{"formula": "Cu3TaTeSe3", "sg": "R3m", "xc": "r2SCAN meta-GGA", "elastic constant (C11) [GPa]": 66.1, "elastic constant (C12) [GPa]": 18.7, "elastic constant (C13) [GPa]": 24.6, "elastic constant (C33) [GPa]": 69.0, "elastic constant (C44) [GPa]": 27.8, "elastic constant (C14) [GPa]": 2.6}
{"formula": "intermetallic Ba4CaMg3", "sg": "Pmmm", "xc": "r2SCAN meta-GGA", "elastic constant (C11) [GPa]": 21.3, "elastic constant (C12) [GPa]": 11.8, "elastic constant (C13) [GPa]": 11.9, "elastic constant (C22) [GPa]": 30.9, "elastic constant (C23) [GPa]": 0.8, "elastic constant (C33) [GPa]": 31.5}
{"formula": "NiAgZn4", "sg": "C2/m", "xc": "r2SCAN meta-GGA", "elastic constant (C11) [GPa]": 161, "elastic constant (C12) [GPa]": 99.3, "elastic constant (C13) [GPa]": 83.3, "elastic constant (C22) [GPa]": 146, "elastic constant (C23) [GPa]": 112, "elastic constant (C33) [GPa]": 152}
{"formula": "Y6Ir2Te3Se", "sg": "C2/m", "xc": "r2SCAN+rVV10", "elastic constant (C11) [GPa]": 137, "elastic constant (C12) [GPa]": 34.1, "elastic constant (C13) [GPa]": 47.5, "elastic constant (C22) [GPa]": 121, "elastic constant (C23) [GPa]": 61.1, "elastic constant (C33) [GPa]": 101}
{"formula": "VP2O6", "sg": "C2/c", "xc": "r2SCAN+U", "elastic constant (C46) [GPa]": -16.4}
{"formula": "Ca3TiTa3N8", "sg": "R-3m", "xc": "r2SCAN meta-GGA", "elastic constant (C11) [GPa]": 437, "elastic constant (C12) [GPa]": 97.4, "elastic constant (C13) [GPa]": 78.8, "elastic constant (C33) [GPa]": 342, "elastic constant (C44) [GPa]": 112, "elastic constant (C14) [GPa]": -17.3}
{"formula": "Ti4C2AsS", "sg": "P-6m2", "xc": "r2SCAN meta-GGA", "elastic constant (C11) [GPa]": 316, "elastic constant (C12) [GPa]": 109, "elastic constant (C13) [GPa]": 118, "elastic constant (C33) [GPa]": 347, "elastic constant (C44) [GPa]": 163}
{"formula": "LiYbW2O8", "sg": "P2/c", "xc": "r2SCAN meta-GGA", "elastic constant (C44) [GPa]": 33.1, "elastic constant (C55) [GPa]": 47.2, "elastic constant (C66) [GPa]": 59.9, "elastic constant (C15) [GPa]": -9.4, "elastic constant (C25) [GPa]": 22.1, "elastic constant (C35) [GPa]": -4.5}
{"formula": "barium lanthanum fluoride (Ba2LaF6)", "sg": "Immm", "xc": "r2SCAN meta-GGA", "elastic constant (C44) [GPa]": 32.6, "elastic constant (C55) [GPa]": 23.7, "elastic constant (C66) [GPa]": 31.2}
{"formula": "La2Rh4GeSb3", "sg": "P-4m2", "xc": "r2SCAN meta-GGA", "elastic constant (C11) [GPa]": 188, "elastic constant (C12) [GPa]": 76.6, "elastic constant (C13) [GPa]": 108, "elastic constant (C33) [GPa]": 189, "elastic constant (C44) [GPa]": 50.1, "elastic constant (C66) [GPa]": 27.0}
{"formula": "intermetallic BaNiCu2", "sg": "R3m", "xc": "r2SCAN meta-GGA", "elastic constant (C11) [GPa]": 142, "elastic constant (C12) [GPa]": 55.5, "elastic constant (C13) [GPa]": 23.0, "elastic constant (C33) [GPa]": 103, "elastic constant (C44) [GPa]": 8.2, "elastic constant (C14) [GPa]": 3.0}
{"formula": "intermetallic Rh2MnPb", "sg": "Fm-3m", "xc": "r2SCAN meta-GGA", "elastic constant (C11) [GPa]": 200, "elastic constant (C12) [GPa]": 151, "elastic constant (C44) [GPa]": 84.5}
{"formula": "intermetallic Ni8Al", "sg": "I4/mmm", "xc": "r2SCAN meta-GGA", "elastic constant (C11) [GPa]": 379, "elastic constant (C12) [GPa]": 83.1, "elastic constant (C13) [GPa]": 170, "elastic constant (C33) [GPa]": 290, "elastic constant (C44) [GPa]": 144, "elastic constant (C66) [GPa]": 57.5}
{"formula": "ordered KTe0.5Se1.5", "sg": "P21/c", "xc": "r2SCAN+rVV10", "elastic constant (C46) [GPa]": -1.3}
{"formula": "GdIr2B2", "sg": "Fddd", "xc": "r2SCAN meta-GGA", "elastic constant (C44) [GPa]": 52.7, "elastic constant (C55) [GPa]": 102, "elastic constant (C66) [GPa]": 65.6}
{"formula": "C8H4O4Sn", "sg": "C2", "xc": "r2SCAN+rVV10", "elastic constant (C46) [GPa]": -2.0}